- Zn3Fr2F8 [C2/m]: r2SCAN formation energy -2.67 eV per atom
- Ni2GeTe [Pmmn]: r2SCAN nearest neighbours (Ni–Ge) 2.41 Å, nearest neighbours (Ni–Te) 2.57 Å